First-principles data

* cubic AgSc5Se8 (F-43m, No. 216): r²SCAN+rVV10 field gradient Vzz (Ag) 0.00 ×10²¹ V/m²
* BaSrZr2O6 (P4/mmm): r²SCAN field gradient Vzz (Ba) 0.45 ×10²¹ V/m², field gradient's asymmetry (Ba) 0.00, quadrupole coupling size (Ba) 2.58 MHz, highest NQR line (Ba) 1.29 MHz, field gradient Vzz (Sr) -0.189 ×10²¹ V/m², field gradient's asymmetry (Sr) 0.00
* tetragonal Mg3HfPd12 (P4/mmm, No. 123): r²SCAN field gradient Vzz (Hf) -1.49 ×10²¹ V/m², field gradient's asymmetry (Hf) 0.00, quadrupole coupling size (Hf) 122 MHz, highest NQR line (Hf) 26.1 MHz
* triclinic C12H10Cl2N2Zn (P-1, No. 2): r²SCAN+rVV10 field gradient Vzz (Zn) 4.43 ×10²¹ V/m², field gradient's asymmetry (Zn) 0.70, quadrupole coupling size (Zn) 13.1 MHz, highest NQR line (Zn) 3.63 MHz
* trigonal NaVIO6 (P312, No. 149): r²SCAN field gradient Vzz (Na) -0.102 ×10²¹ V/m², field gradient's asymmetry (Na) 0.29, quadrupole coupling size (Na) 0.256 MHz, highest NQR line (Na) 0.130 MHz, field gradient Vzz (V) -8.18 ×10²¹ V/m², field gradient's asymmetry (V) 0.40
* orthorhombic Tl3InF4 (Pmn2_1, No. 31): r²SCAN+rVV10 field gradient Vzz (In) -16.7 ×10²¹ V/m², field gradient's asymmetry (In) 0.06, quadrupole coupling size (In) 311 MHz, highest NQR line (In) 51.9 MHz
* tetragonal La5Au2Zn (I4/mcm, No. 140): r²SCAN field gradient Vzz (Zn) 2.95 ×10²¹ V/m², field gradient's asymmetry (Zn) 0.00, quadrupole coupling size (Zn) 8.69 MHz, highest NQR line (Zn) 2.61 MHz
* hexagonal CrAs (P6_3/mmc, No. 194): r²SCAN field gradient Vzz (Cr) -0.79 ×10²¹ V/m², field gradient's asymmetry (Cr) 0.00, quadrupole coupling size (Cr) 2.85 MHz, highest NQR line (Cr) 1.42 MHz, field gradient Vzz (As) 3.22 ×10²¹ V/m², field gradient's asymmetry (As) 0.00